Crystal  Case  Method  Remark  Result
the gas-phase dissociative electron attachment e⁻ + InH(OH2) → In(OH2) + H⁻  -  ωB97M-V//ωB97X-D3(BJ)  not checked against measurements  thermochemical threshold energy at 0 K 1.87 eV
dissociation of adsorbed CH2CHCHCO into adsorbed CHCHCHCO and H on Ru(0001)  -  optB88-vdW//rev-vdW-DF2  not checked against measurements  reaction energy (each species adsorbed separately) -0.22 eV
diamond-cubic Ge  N at a substitutional site, at the measured lattice, charge 0, spin 1/2, about C3v symmetry, nucleus: Ge with 1 N at 2.10 Å and 3 Ge at 2.50 Å, 3.44 Å from the atom with the most spin  r²SCAN on HSE06 geometries  probably depends on the cell's size; sensitive to the k-mesh  net spin on the atom (in its Voronoi cell) 0.052 electrons
amorphous InGaZnO4 of low density (5.53 g/cm³)  In atom (with a share of the trapped electrons; neighbours O at 2.07, 2.22, 2.32, 2.58 and 2.60 Å; nearest metal Ga at 2.69 Å; 1.82 Å from the defect) at an O vacancy (charge 0; the missing O was bonded to 2 In and 1 Ga; nearest metals Ga at 1.2 Å, In at 1.8 Å, In at 2.6 Å, Ga at 3.3 Å and Zn at 3.6 Å)  r2SCAN  a learned potential made the glass  gain of s electrons in the atom's sphere (relative to the same atom without the defect) 0.14